Simulation summary

ScI₃* dissociation to ScI₂* and I* on the Al/Sc-terminated Al₃Sc(111) surface at a preadsorbed C₂H₅ coverage of 5.2 nm⁻², surface cell area 1.16 nm²
functional: rev-vdW-DF2
remark: this method missed its lab check on clean surfaces' barriers; the layer rearranges into a higher form than its reference, and a lower one may exist; getting through the layer probably has a higher barrier; only an estimate, as no saddle converged
intrinsic activation energy of the surface step, from the adsorbed reactant: 1.11 eV
transition-state energy referenced to the vapor-phase reactant: -0.29 eV

argutite (germania), Si on the Ge site next to the O vacancy, charge +1, spin 1/2, about C2v symmetry, nucleus: Ge with 5 O at 1.83 to 1.90 Å, with the most spin, mean of 2 alike
functional: DD-PBE0 on HSE06 geometries
remark: this charge is never the stable one
nuclear quadrupole coupling constant C_Q of ⁷³Ge: 18.4 MHz
atomic spin population (Voronoi partitioning): 0.234 electrons

bare β-Si3N4(0001), reacted HCOOH (split into OH (on Si) and CHO (on N and Si)), coverage 0.67 per nm²
functional: r²SCAN on r²SCAN+rVV10 geometries
remark: the surface is metastable, as it has a lower form; other products may be lower
vacuum level with the adsorbate relative to that of the adsorbate-free surface: -0.15 eV

clean Pt(111) surface after addition of 1.2 Cl/nm², recoil ejection of Cl from the surface, T = 0 K, cell area A = 0.80 nm², outward recoil ⊥ surface, outermost Cl bound to 3 substrate Pt atoms
functional: r²SCAN molecular dynamics
remark: this method missed its lab check on differences between elements' cohesive energies; r2SCAN probably overstates the slab's magnetism
min. recoil energy required for ejection: 2.95 eV
recoil threshold in units of the frozen-atom removal energy: 1.01

t-ZrO₂:Ho (P42/nmc) with 6.25% Ho on the cation sublattice and 1.56% charge-compensating V_O on the O sublattice, stress-free, Zr₃₀Ho₂O₆₃ SQS supercell, one configuration
functional: r²SCAN+rVV10
volume per cation: 33.70 Å^3

a-InGaO (In:Ga = 1:2), O atom (bonded to 3 Ga; 3.18 Å from the defect) at an O vacancy holding one H (charge -1; as H on metal; the missing O was bonded to 2 In and 1 Ga; nearest metals In at 1.9 Å, In at 1.9 Å, Ga at 1.9 Å, In at 3.3 Å and Ga at 3.5 Å)
functional: r2SCAN
remark: such values missed their lab check; a learned potential made the glass; metals trap two of the electrons, and in HSE06 such forms are almost never as stable as charge +1
¹⁷O quadrupolar coupling constant C_Q: 4.28 MHz
η (EFG): 0.28

gas-phase reaction Hf(CH₃O)₂(OH)₂ + H₂O → Hf(CH₃O)(OH)₃ + CH₃OH
functional: PW6B95-D3(BJ)//ωB97X-D3(BJ)
remark: the same calculation in ωB97M-V missed its lab check on transition metals' reaction enthalpies
ΔH_rxn at 298 K: 9.5 kJ mol⁻¹

unpassivated InP(110) surface, etch step (*Br)(*P)InBr2 → the surface without it + InBr3(g) (InBr3 leaving; once the site has reacted with 3 Br2), 1.47 nm² surface cell
functional: ωB97M-V//r²SCAN+rVV10
remark: not checked against measurements; it's only for a move to another site
ΔE_rxn (to adsorbed products): -0.50 eV

Ga3AlP4 (space group P-43m), interstitial W, an ordered alloy
functional: HSE06
nearest-neighbour distance d_NN of W (neighbour: Ga), charge +3: 2.63 angstrom
nearest-neighbour distance d_NN of W (neighbour: Ga), charge +2: 2.56 angstrom
nearest-neighbour distance d_NN of W (neighbour: Ga), charge +1: 2.56 angstrom
nearest-neighbour distance d_NN of W (neighbour: Ga), charge 0: 2.53 angstrom

freestanding Hf₀.₅Zr₀.₅O₂ membrane with (210) faces and 8 cation layers, derived from the antipolar orthorhombic Pbca polymorph, orientation given in the axes of a 10.0 × 5.2 × 5.1 Å cell, Hf planes alternating with Zr planes, 3 H₂O per surface, in-plane cell area 73 Å²
functional: r²SCAN+rVV10
remark: not checked against measurements; sensitive to the arrangement of H
size of the vacuum-level shift from one face to the other: 0.08 eV
ionization potential change ΔI compared with the bare slab (bulk valence band top to vacuum level, both faces averaged): 0.35 eV

AlH₂(N,N'-dimethylacetamidinate) adsorbed on Ni(111), Me-amd: N,N'-dimethylacetamidinate
functional: optB88-vdW//rev-vdW-DF2
remark: the same calculation in rev-vdW-DF2 missed its lab check on binding energies; some starts fell apart, so it may be short-lived
harmonic-oscillator adsorption free energy at 10 Pa, 300 °C: -0.26 eV
harmonic-oscillator adsorption free energy at 10 Pa, 400 °C: 0.05 eV

reaction Al(CH3CH(CH2)CH3)(dmap)* → Al(CH3CH(CH2)CH3)* + dmap* on Al-terminated Ni2Al3(10-11), dmap: 1-dimethylamino-2-propoxide
functional: optB88-vdW//rev-vdW-DF2
remark: this method puts whole depositions too far uphill
reaction energy with each species adsorbed separately: -0.13 eV

reaction Ir(CH2CHCHCH2)(Cp)* → Ir(cyclo[CCHCHCHCH])(CH2CHCHCH2)* + H* on Ir(211) precovered with 5.5 H per nm², surface cell area 1.82 nm²
functional: harmonic transition-state theory on RPBE//rev-vdW-DF2
remark: may be too fast, as any rise to the separated fragments isn't counted
lg(k_fwd/s⁻¹) at 200 °C: -1.0
lg(k_fwd/s⁻¹) at 300 °C: 1.3
lg(k_fwd/s⁻¹) at 400 °C: 2.8
log10 of the reactive uptake coefficient at 300 °C, excluding site blocking by the layer: -7.2

amorphous SiO₂ with a surface OH concentration of 4.1 × 10¹⁴ cm⁻², etch step (*O)3Si(OH) + HF(g) + HF(g) → (*O)3SiF + HF(g) + H2O(g) (HF replacing OH, with a second HF as the proton's relay), at one SiO₄ unit with initial-state Si–O distances of 1.59, 1.61, 1.64 and 1.65 Å, lateral cell area 1.45 nm²
functional: transition-state theory on rev-vdW-DF2//r²SCAN+rVV10
remark: r2SCAN+rVV10 missed its lab check on barriers; one patch of a glass that a learned potential made; one site of one small amorphous model; the products lie above the transition state; the surface is metastable, as it has a lower form
log10 of the rate constant (s⁻¹) from the adsorbed state at 25 °C: -8.6
log10 of the rate constant (s⁻¹) from the adsorbed state at 250 °C: 0.2
log10 of the rate constant (s⁻¹) from the adsorbed state at 600 °C: 4.9

tungstenite (tungsten disulfide) (space group P6₃/mmc), C on the S site next to Mo on the W site, 2H polytype, at the measured lattice, charge 0, Cs symmetry, local vibrational mode: the highest of 5
functional: RPBE
mode frequency (harmonic): 653 cm^-1

C (space group Fd-3m), N on C's site next to a vacancy of C, charge 0, spin 1/2, about Cs symmetry, nucleus: C with 3 C at 1.49 to 1.51 Å, 2.68 Å from the atom with the most spin
functional: r²SCAN on HSE06 geometries
remark: may be spin-contaminated
atomic spin population (Voronoi partitioning): -0.521 electrons